DFT results

Task: estimate the r2SCAN result for Nb solute at the (112̄3)[11̄00] symmetrical tilt grain boundary in hcp Ru (solute on the Ru site 1.7 Å away from the interface plane, boundary area of 0.83 nm² per solute atom) (remark: this method missed its lab check).
Answer: solute binding energy relative to a substitutional site in bulk Ru, negative if bound -0.35 eV

Q: What does r2SCAN-D4/SMD//B3LYP-D4 give for aqueous-phase scission of the silicon–oxygen bond in Si(OSiH₃)(OH)₂-OSiH₃ (a molecular model for SiO₂) by the OH⁻ ion (no extra explicit waters, [etchant] = 1 mol/L, by an associative mechanism) (remark: this method missed its lab check; the change with temperature is unreliable; with so few waters the barrier may be far off)?
A: The log10 of the per-bond transition state theory rate in s⁻¹ at 80 °C in 1 M etchant is 4.0.

Task: estimate the harmonic transition-state theory on RPBE//rev-vdW-DF2 result for the reaction CH3CH2OH* → CH3CHOH* + H* on Mo(110) precovered with 2.3 (Cp) per nm² (1.75 nm² cell).
Answer: log10 of the reverse rate coefficient in s⁻¹ per surface site at 300 °C, for unit coverages of the reacting species 2.7

Q: What does PBEsol on r2SCAN geometries give for Pd migration by the vacancy mechanism in Ru2Al3 (I4/mmm) (starting from Pd on Al's site and a vacancy of Al, whose lowest pair has Pd moved to Ru's site) (remark: not checked against measurements; an upper bound; activation energies built on it missed their lab check)?
A: The activation energy for migration within the (001) plane is 1.33 eV, the upper bound on the 3D migration barrier is 2.94 eV and the peak energy of the highest impurity–vacancy exchange step, measured from the most strongly bound impurity–vacancy pair is 0.51 eV.